Calculated properties

Formula; Space group; System; Theory; Result
AuAg3In3Ga; Amm2, no. 38; -; DFT (PBE); "unit cell dimension a 5.225 Å; unit-cell parameter b 6.272 Å; lattice constant c 10.03 Å; ρ_calc 9.448 g/cm3; mean NN distance 2.923 Å; minimum distance from Au to its nearest neighbors 2.938 Å"
MoPtS3Se; Pm, no. 6; -; r²SCAN+rVV10; magnetization M 0.01 μ_B/atom
HfZrTi2Si4; Pm; +3.6% biaxial strain in the (001) plane; PW91; average DOS within approximately ±0.2 eV of the Fermi level 0.309 states/eV per atom
orthorhombic ZnSnN2; Pna21, no. 33; -; SevenNet-l3i5 (machine-learned potential); formation energy per atom 0.00 eV atom⁻¹